crystal; symmetry; method; formation energy from the elements [eV/atom]
NaMo6Sb2; I4/mmm; r²SCAN; 0.0
tantalum rhenium copper sulfide Ta₁₂Re₄CuS₄; P-42m, #111; r²SCAN; -0.5
potassium palladium sulfide K₂Pd₃S₄; Fmmm, #69; r²SCAN; -0.8
VMnP; P4/nmm; r2SCAN+rVV10; -0.7
Pt-Zn-Al compound Pt₄Zn₁₁Al; P4/mmm, #123; r²SCAN; -0.5
MgIr2Sn2; P-3m1; r²SCAN; -0.3
Ag₂HgGeTe₄; Pmn2₁, #31; r2SCAN+rVV10; -0.1
sodium gallium aluminum selenide Na₂GaAlSe₄; I-42m, #121; HSEsol; -1.1